Calculated properties

Within r²SCAN+U, Rb2NaCrOF5 [Fmm2] is found to have a shortest Cr–O bond length of 1.68 angstrom, a shortest Cr–F bond length of 1.89 angstrom, a shortest Na–F bond length of 2.28 angstrom and a shortest Rb–F bond length of 2.92 angstrom.

Within HSE06, MnTcO4Br [C2/m] is found to have a magnitude of the largest Mn magnetic moment within atomic spheres of 4.23 μ_B.